Calculated properties

When chalcopyrite CuBSe2 (I-42d) is calculated with r²SCAN, the energy of formation is -0.19 eV per atom.
We ran HSE06 on AuSbS2 (P21/c) and found that its lattice thermal conductivity in its best direction at 300 K by the Boltzmann equation in HSE06 is 1.11 W/(m K).
When Re2Al3Si (P4mm) is calculated with r²SCAN, the energy of formation is -0.40 eV per atom.
We ran Boltzmann equation in r2SCAN+rVV10 on Pb2HfSe4 (Pbam) (temperature: 300) and found that its mean lattice thermal conductivity at 300 K by the Boltzmann equation in r2SCAN is 0.88 W/(m K), its lattice thermal conductivity in its worst direction at 300 K by the Boltzmann equation in r2SCAN is 0.64 W/(m K), its ratio of the best direction's lattice thermal conductivity to the worst's at 300 K by the Boltzmann equation in r2SCAN is 2.12, its mean width of the phonons, as a share of their frequency, at 300 K by the Boltzmann equation in r2SCAN is 4.15 % and its share of the lattice thermal conductivity that is tunnelling between modes at 300 K by the Boltzmann equation in r2SCAN is 16.13 %.